Simulation summary

## 2H-MoSe2 in P63/mmc, Mn on Mo's site
r2SCAN+rVV10 results
remark: this charge state isn't settled
Bader charge of the Mn atom in charge state +1: 0.78 e
Bader charge of the Mn atom in charge state 0: 0.94 e
Bader charge of the Mn atom in charge state -1: 0.96 e
Bader charge of the Mn atom in charge state -2: 0.99 e

## GeAsSe in Pnna, #52, point defect Mnᵢ
r2SCAN+rVV10 results
Bader charge of the Mn atom in charge state +2: 1.15 e
Bader charge of the Mn atom in charge state +1: 1.02 e
Bader charge of the Mn atom in charge state 0: 1.11 e
Bader charge of the Mn atom in charge state -1: 1.01 e
Bader charge of the Mn atom in charge state -3: 1.00 e